- Ge4Se3S [P-1], Ta on Ge's site, an ordered alloy, on the 2i site with 1 S + 2 Se neighbours at a mean 2.53 Å: HSE06 hybrid DFT minimum Ta–S interatomic distance in charge state +3 2.21 Å, off-centre displacement of the Ta atom at charge +3 0.51 Å, minimum Ta–S interatomic distance in charge state +2 2.36 Å, off-centre displacement of the Ta atom at charge +2 0.49 Å, minimum Ta–S interatomic distance in charge state +1 2.47 Å, off-centre displacement of the Ta atom at charge +1 0.57 Å